At the HSE06 hybrid DFT level, LiSc2In (space group Cmcm) shows an elastic-constant Debye temperature T_D of 357.3 K.
At the HSE06 hybrid DFT level, monoclinic SrAl2O4 (space group P21/m, monoclinic) shows an elastic-constant Debye temperature T_D of 662.9 K.
At the GFN1-xTB (tight binding) level, monoclinic ordered InP0.5As0.5 (space group C2/m, monoclinic) shows an elastic-constant Debye temperature T_D of 193.0 K.
According to DFT (PBEsol), rhombohedral V2CGe (space group R3m, rhombohedral) has an elastic-constant Debye temperature T_D of 609.9 K.
At the PET-OMat-S+D3(BJ) (machine-learned potential) level, orthorhombic BeZnTe2 (space group Pmn21, orthorhombic) shows an elastic-constant Debye temperature T_D of 265.1 K.
According to N12, Mg2SeTe (space group P4/mmm) has an elastic-constant Debye temperature T_D of 329.6 K.
According to DFT (PBEsol), tetragonal MgPtPd2 (space group P4/mmm, tetragonal) has an elastic-constant Debye temperature T_D of 304.6 K.
At the PET-OMAD-S (machine-learned potential) level, monoclinic Y2NBr3 (space group C2/m, monoclinic) shows an elastic-constant Debye temperature T_D of 170.0 K.